Calculated properties

Formula; Symmetry; System; observed; Method; Remark; Result
CoRh(10-10); R-3m; t_film = 3.8 Å; -; PBE; -; surface energy per unit area 2.24 J/m^2
ordered Ga0.4Al0.6P0.8As0.2(010); Cm; t_film = 3.9 Å; -; HSE06@PBE; -; VBM depth below vacuum 6.23 eV
Nb3TaPN3; Pm; neutral interstitial H, 32-atom supercell, referenced to the pure elements; -; r2SCAN; -; E_form 0.30 eV
Al2YN3; P-3m1; substitutional Ti impurity at the Al site, 1 out of 8; -; WC; doubtful: it includes the strain energy of another functional's geometry; energy of substitution -1.11 eV
corundum-type indium sulfide(0001); -; t_film = 8.7 Å; -; PET-MAD-S 1.6+D3(BJ) (machine-learned potential); -; surface energy per unit area 0.26 J/m^2
D023 titanium trialuminide; -; -; TiAl3 (γ, I4/mmm): formation enthalpy -142.3 kJ/mol; r2SCAN; -; enthalpy of formation -0.45 eV/atom
TaTiSi4(010); Amm2; t_film = 7.1 Å; -; BLYP; -; DOS within ~0.2 eV of E_F 0.467 states/eV per atom
In2Pd8Se; P4/mmm; substitutional Sn impurity at the In site, 25% Sn substitution; -; LDA; -; "lattice parameter a 3.975 Å; c-axis length 10.83 Å; average bond length at the dopant site (12 nearest neighbors) 2.789 Å; volumetric strain based on volume per atom 0.163 %"
Nb3Mo4; C2/m; (001) surface, 14.2 Å film; -; PBE+rVV10L; -; DOS within ~0.2 eV of E_F 0.791 states/eV per atom
lead bromide (PbBr2); R-3m; two-dimensional crystal, 3 monolayers; -; PBE; -; VBM depth below vacuum 7.06 eV
CoFeBeSi; F-43m; -; -; PBE; -; "DOS within ~0.2 eV of E_F 0.522 states/eV per atom; mean magnitude of the group velocity on the Fermi surface 3.974 10⁵ m/s"
L12 Zn3Mn(111); -; t_film = 8.8 Å; -; PBEsol; not the ground state; "DOS within ~0.2 eV of E_F 0.585 states/eV per atom; largest on-site spin moment 3.594 μ_B"